Calculated properties

| Formula | Space group | Theory | Result |
|---|---|---|---|
| EuAuAs | P63/mmc | DFT-r2SCAN | unsigned on-site spin magnetic moment (Eu, w/ SOC) 6.82 Bohr magnetons; total spin magnetic moment with spin-orbit coupling 6.94 μB per formula unit |
| La2GdMg3Ir2Pd | Amm2 | DFT-r2SCAN | unsigned on-site spin magnetic moment (Gd, w/ SOC) 7.07 Bohr magnetons; total spin magnetic moment with spin-orbit coupling 7.33 μB per formula unit |